First-principles data

compound  space group  system  theory  remark  result  experiment
ZrNb2IrSi4  Pm  -  LDA  -  average DOS within approximately ±0.2 eV of the Fermi level 0.568 states/eV per atom  -
Co3Au3Sn2  R3m  at 6 GPa  LAK  -  average DOS within approximately ±0.2 eV of the Fermi level 0.447 states/eV per atom; DOS spin polarization near E_F -34.50 %; largest single-site spin moment (m_max) 2.107 μ_B  -
MnV3  Cmmm, no. 65  -  PBE  -  average DOS within approximately ±0.2 eV of the Fermi level 0.985 states/eV per atom; mean magnitude of the group velocity on the Fermi surface 3.624 10⁵ m/s  -
IrKLaO4  I4mm, no. 107  biaxially strained by +1.5% in the (110) plane, cell otherwise fixed  PBEsol  -  average DOS within approximately ±0.2 eV of the Fermi level 0.550 states/eV per atom; E(ε) − E(0) 6.167 meV/atom; avg. in-plane stress (+ = tension) 4.947 GPa  -
Zr2SiGe  Pmmm  on the lattice of Ti2SiGe  r2SCAN  -  average DOS within approximately ±0.2 eV of the Fermi level 0.354 states/eV per atom; mean magnitude of the group velocity on the Fermi surface 6.310 10⁵ m/s  -
face-centered cubic gold  -  -  TPSS  -  average DOS within approximately ±0.2 eV of the Fermi level 0.283 states/eV per atom; mean magnitude of the group velocity on the Fermi surface 13.53 10⁵ m/s; direction-averaged Drude plasma frequency 8.902 eV; orientation-averaged ρλ product 8.509 10⁻¹⁶ Ω m²  plasma energy = 9 eV (Drude, interband term separate)
Au3Li  I4/mmm, no. 139  -  revTPSS  -  average DOS within approximately ±0.2 eV of the Fermi level 0.234 states/eV per atom; mean magnitude of the group velocity on the Fermi surface 10.99 10⁵ m/s  -
ordered Hf0.25Ti0.75N  Pm-3m, no. 221  -  PBEsol  -  average DOS within approximately ±0.2 eV of the Fermi level 0.406 states/eV per atom  -
ordered Sn0.5Si1.5GeC  Cm, no. 8  -  PBE  -  average DOS within approximately ±0.2 eV of the Fermi level 0.252 states/eV per atom  -
FeMnNiPt  Pmmm, no. 47  +1.5% strain applied along the [100] axis  TPSS  -  average DOS within approximately ±0.2 eV of the Fermi level 1.040 states/eV per atom; DOS spin polarization near E_F -45.93 %; largest single-site spin moment (m_max) 3.364 μ_B  -
AlPt3SnZn3  Amm2, no. 38  P = 3 GPa  PBE  -  average DOS within approximately ±0.2 eV of the Fermi level 0.298 states/eV per atom  -
C3Ta2Ti  P-3m1, no. 164  ε = -3.6% along [0001], all other strain components zero  PBEsol  -  average DOS within approximately ±0.2 eV of the Fermi level 0.303 states/eV per atom  -
rock-salt columbium carbide  -  -  rev-vdW-DF2  -  average DOS within approximately ±0.2 eV of the Fermi level 0.370 states/eV per atom; mean magnitude of the group velocity on the Fermi surface 8.017 10⁵ m/s  -
Al3CuNi2  P4mm, no. 99  ε = +2.4% along [001], all other strain components zero  PW91  -  average DOS within approximately ±0.2 eV of the Fermi level 0.352 states/eV per atom; E(ε) − E(0) 4.260 meV/atom; axial stress under uniaxial loading (tensile positive) 4.360 GPa  -
TiGe  Fm-3m  -  r2SCAN  -  average DOS within approximately ±0.2 eV of the Fermi level 0.252 states/eV per atom; mean magnitude of the group velocity on the Fermi surface 4.011 10⁵ m/s; G_VRH 35.00 GPa; polycrystalline Young's modulus (Hill) 95.59 GPa; elastic stiffness constant C11 253.0 GPa; elastic stiffness constant C12 51.22 GPa  -
AlCdZn  P4mm, no. 99  -  PBE  -  average DOS within approximately ±0.2 eV of the Fermi level 0.296 states/eV per atom  -
CSi3Sn4  Pmm2, no. 25  -  r2SCAN  -  average DOS within approximately ±0.2 eV of the Fermi level 0.159 states/eV per atom  -
Ni2PdIn3  Cmmm  -  BLYP  -  average DOS within approximately ±0.2 eV of the Fermi level 0.507 states/eV per atom  -
BiGaGe2Te5  R3m, no. 160  -  r2SCAN+rVV10  -  average DOS within approximately ±0.2 eV of the Fermi level 0.293 states/eV per atom  -
VHf2NbC4  Pmmm  -3% biaxial strain in the (001) plane  PBEsol  -  average DOS within approximately ±0.2 eV of the Fermi level 0.353 states/eV per atom; E(ε) − E(0) 41.28 meV/atom; avg. in-plane stress (+ = tension) -20.19 GPa  -
TaSiC2  P63mc  +4.5% uniaxial strain along [1-100]  PBE  -  average DOS within approximately ±0.2 eV of the Fermi level 0.359 states/eV per atom; E(ε) − E(0) 24.05 meV/atom; axial stress under uniaxial loading (tensile positive) 13.61 GPa  -
ordered W0.5Mo0.5  R-3m, no. 166  lattice parameters set to NbMo values  LAK  -  average DOS within approximately ±0.2 eV of the Fermi level 0.632 states/eV per atom; mean magnitude of the group velocity on the Fermi surface 7.435 10⁵ m/s  -
N4NbTa2Ti  P2/m, no. 10  P = 6 GPa  rSCAN  -  average DOS within approximately ±0.2 eV of the Fermi level 0.416 states/eV per atom  -
NiAs-type titanium(II) selenide  P6_3/mmc, no. 194  -  r2SCAN  -  average DOS within approximately ±0.2 eV of the Fermi level 0.645 states/eV per atom; mean magnitude of the group velocity on the Fermi surface 2.569 10⁵ m/s  -
Cu3Ir  Pmm2, no. 25  -  WC  -  average DOS within approximately ±0.2 eV of the Fermi level 0.676 states/eV per atom; mean magnitude of the group velocity on the Fermi surface 3.928 10⁵ m/s  -
GaPb3  Fm-3m  -  PBE  doubtful  average DOS within approximately ±0.2 eV of the Fermi level 0.637 states/eV per atom; mean magnitude of the group velocity on the Fermi surface 9.441 10⁵ m/s  -
Ag2AuSn  Pmm2, no. 25  (010)-plane biaxial strain: +1.6%  PBEsol  -  average DOS within approximately ±0.2 eV of the Fermi level 0.298 states/eV per atom; E(ε) − E(0) 3.571 meV/atom; avg. in-plane stress (+ = tension) 1.750 GPa  -
CoSiTi  P-62m, no. 189  -  PBEsol  -  average DOS within approximately ±0.2 eV of the Fermi level 0.723 states/eV per atom  -
Bi2LaLi  P4/nmm, no. 129  -1.5% strain applied along the [110] axis  PBEsol  doubtful  average DOS within approximately ±0.2 eV of the Fermi level 0.287 states/eV per atom; E(ε) − E(0) 0.935 meV/atom  -
ordered In0.5Ga0.5Bi  R3m, no. 160  biaxially strained by +1.6% in the (0001) plane, cell otherwise fixed  LDA  -  average DOS within approximately ±0.2 eV of the Fermi level 0.133 states/eV per atom; avg. in-plane stress (+ = tension) 1.450 GPa  -
N3Ti2Zr  I4/mmm, no. 139  -  r2SCAN  -  average DOS within approximately ±0.2 eV of the Fermi level 0.377 states/eV per atom  -
Si2TaTi  P-6m2, no. 187  -  PBEsol  -  average DOS within approximately ±0.2 eV of the Fermi level 0.415 states/eV per atom; mean magnitude of the group velocity on the Fermi surface 6.629 10⁵ m/s  -